We ran r2SCAN-D4//ωB97X-D3(BJ) on the gas-phase dissociative ionization e⁻ + Al(EtCp)Me → Al(EtCp) + CH3⁺ + 2 e⁻ (remark: not checked against measurements) and found that its thermochemical threshold energy at 0 K is 11.30 eV. When the gas-phase dissociative ionization e⁻ + Si(CH2SiMe3)Cl3 → SiCl3 + CH2SiMe3⁺ (rearranged) + 2 e⁻ is calculated with ωB97M-V//ωB97X-D3(BJ) (remark: not checked against measurements), the thermochemical threshold energy at 0 K is 10.49 eV. When the gas-phase dissociative ionization e⁻ + AlF3(SMe2) → AlF2(SMe2) + F⁺ + 2 e⁻ is calculated with PBE0-D3(BJ)//ωB97X-D3(BJ) (remark: not checked against measurements), the thermochemical threshold energy at 0 K is 24.19 eV. When the gas-phase dissociative ionization e⁻ + MoMeF5 → MoMeF4⁺ + F + 2 e⁻ is calculated with B2GP-PLYP-D3(BJ)//ωB97X-D3(BJ) (remark: not checked against measurements; a ground state's spin is unsure), the thermochemical threshold energy at 0 K is 12.45 eV. We ran r2SCAN-D4//ωB97X-D3(BJ) on the gas-phase dissociative ionization e⁻ + AlH(OEt) → AlH⁺ + OEt + 2 e⁻ (remark: not checked against measurements; a structure keeps a stray imaginary mode) and found that its thermochemical threshold energy at 0 K is 11.55 eV. When the reaction Al(OH)(g) + e⁻ → Al⁺(g) + OH(g) + 2e⁻ is calculated with r2SCAN-D4//ωB97X-D3(BJ) (remark: not checked against measurements), the thermochemical threshold energy at 0 K is 11.61 eV. We ran CCSD(T)//ωB97X-D3(BJ) on the gas-phase dissociative ionization e⁻ + SnH3(SiMe3) → SnH2(SiMe3) + H⁺ + 2 e⁻ (remark: not checked against measurements) and found that its thermochemical threshold energy at 0 K is 16.72 eV. We ran PBE0-D3(BJ)//ωB97X-D3(BJ) on the gas-phase dissociative ionization e⁻ + ZrEtCl → ZrCl + C2H5⁺ + 2 e⁻ (remark: not checked against measurements; a ground state's spin is unsure) and found that its thermochemical threshold energy at 0 K is 11.06 eV.